## tetragonal RaSr$_3$Zr$_4$O$_{12}$ (P4/mmm, No. 123)
r2SCANh results
ε$_∞$: 4.11
frequency of the softest optical mode at the Brillouin-zone center: -50 cm⁻¹
highest optical phonon frequency for q → 0 including the nonanalytic term: 801 cm⁻¹